| Formula | Symmetry | System | Method | Remark | Result |
|---|---|---|---|---|---|
| (100)-oriented ZnAg₂F₅ surface | Cc | terminated by a half-occupied layer of F, with Ag beneath, from the bulk band edges | r2SCAN meta-GGA | - | E_vac − E_CBM 7.18 eV |
| 4H-silicon carbide | P6₃mc | phosphorus dopant on a silicon site next to a phosphorus dopant on a silicon site | r2SCAN meta-GGA | - | binding energy of the complex for P(Si)[+] + P(Si)[+] ⇌ (P(Si)–P(Si))[2+] (energy cost of separating the pair) -0.50 eV |
| BeCd₃Se₄ | P4̄3m | aluminum dopant on a beryllium site | HSE06 hybrid DFT | - | charge-state transition level (+/0) referenced to the VBM 2.10 eV; charge-state transition level (+/0) under the CBM 0.02 eV |
| PtSrGe | P2₁3 | isolated Ru solute atom | r2SCAN meta-GGA | it replaces Pt; with a chemical potential of -1.55 eV for the replaced atom | ΔH_sol (elemental solute reference) 0.57 eV |
| tetragonal rutile tin dioxide | - | aluminum dopant on a tin site next to a gallium dopant on a tin site | r2SCAN meta-GGA | the host may rearrange around Al_Sn–Ga_Sn(0) | metastable charge-state transition level (0/−) referenced to the VBM -0.01 eV |
| (011)-oriented IrY₆I₁₀ surface | P1̄ | I-terminated, with I (out of YI), I, Y (out of YI), Y and Y beneath, from the bulk band edges | r²SCAN+rVV10 | - | E_vac − E_VBM 4.09 eV |
| Pt₀.₂₅Ni₀.₇₅Ge | Pnma | random mixed crystal | r2SCAN meta-GGA | - | E_f -0.31 eV per atom |
| (101)-oriented AlGa₂Nb surface | I4̄m2 | Ga-terminated, with Nb beneath | r2SCAN meta-GGA | - | work function φ 4.43 eV |
| (0001)-oriented GaInNiF₆ surface | P312 | terminated by a half-occupied layer of In, with 3 F beneath, from the bulk band edges | HSE06 hybrid DFT | - | E_vac − E_CBM 2.13 eV |
| Sn₂PaK₃S₆ | C2/m | nitrogen dopant on a sulfur site, 4i Wyckoff site with reduced coordinates (0.26, 0, 0.71) | DD-RSH-CAM | - | charge-state transition level (+/0) referenced to the VBM 0.02 eV; charge-state transition level (+/0) under the CBM 2.63 eV; charge-state transition level (0/−) referenced to the VBM 0.02 eV; charge-state transition level (0/−) under the CBM 2.63 eV |
| GaV₂C MAX phase | - | isolated Cu solute atom | r2SCAN meta-GGA | it replaces Ga; with a chemical potential of -0.66 eV for the replaced atom | ΔH_sol (elemental solute reference) 0.24 eV |
| HgLiCsTe₂ | I4̄m2 | fluorine dopant on a tellurium site | r²SCAN+rVV10 with HSE06 band edges | further charges may be stable | charge-state transition level (+/−) referenced to the VBM 1.28 eV; charge-state transition level (+/−) under the CBM 0.22 eV |
| (110)-oriented Ru₄YP₁₂ surface | Im3̄ | terminated by a half-occupied layer of P, with 2 P beneath | r2SCAN meta-GGA | - | work function φ 4.64 eV |
| (100)-oriented SnRhCrO₆ surface | P4₂nm | terminated by 3 O, with CrRhSn beneath | r2SCAN meta-GGA | - | scalar surface stress ½ Tr f (positive if tensile) 1.5 N/m |
| MgVCrO₄ | I4₁/a | random mixed crystal | r²SCAN+U | - | mean magnitude of ms(Cr) inside atomic spheres 2.43 μB; mean magnitude of ms(V) inside atomic spheres 1.51 μB |
| FeTiO₃ (iron(II) titanate) | P1 | (001)-oriented surface, Fe-terminated, with 3 O beneath, from the bulk band edges | r²SCAN+U | - | E_vac − E_VBM 4.91 eV |